1. Ru(0001), with a quarter layer of O in hcp hollows (2×2), C atom (bonded to 2 H, N and C; one of 2 alike) of intact adsorbed SiH3(NEt2), coverage 0.99 per nm²: r2SCAN on r2SCAN+rVV10 geometries (remark: at best metastable, as a reacted form is lower) atoms-in-molecules (AIM) charge on C in the ground state 0.40 e
2. the reaction WF6* + SiH3* → WF5* + SiH3F* on W(110): rev-vdW-DF2 (remark: DFT didn't follow the whole path) W-F bond length in the transition state (breaking bond) 1.97 Å, length of the forming F-Si bond in the transition state 3.76 Å, magnitude of the imaginary vibrational wavenumber at the saddle point, slab kept rigid 47 cm-1, transition-state net Bader charge of the adsorbate -1.55 e, zero-point energy correction to the forward activation energy -0.01 eV
3. pseudomorphic Si0.5Ge0.5 layer on the Si(001) substrate, Ge atom (bonded to 2 Si at 2.38 to 2.39 Å and 2 Ge at 2.42 to 2.44 Å; 3.8 Å from the defect's centre; 2.1 Å into the Si0.5Ge0.5 from the interface) at a Ge vacancy (charge 0; 4.9 Å into the Si0.5Ge0.5 from the interface) in a stack: PBEsol ΔSCF on HSE06 geometries (remark: atoms' shifts narrowly missed their lab check; one small model of the interface) ΔBE(Ge 2p) vs. the interior average of defect-free Si0.5Ge0.5 -0.10 eV, initial-state component of the Ge 2p binding-energy shift, referenced to the average peak position inside the pristine Si0.5Ge0.5 -0.05 eV, Ge 2p final-state shift vs. the average peak position in the interior of the pristine Si0.5Ge0.5 -0.05 eV
4. bare Cu(111) slab, N atom (bonded to 2 C and Si) of intact adsorbed SiMe(NMe2)3, surface concentration Γ = 1.14 nm⁻²: r2SCAN ΔSCF on r2SCAN+rVV10 geometries (remark: its lab check passed, but had no case like this; the hole is probably overscreened in this small cell; a charge-transfer final state, so the main line may lie higher) N 1s core-level binding energy (CLBE, Fermi-level reference, aligned to one measured peak) 399.96 eV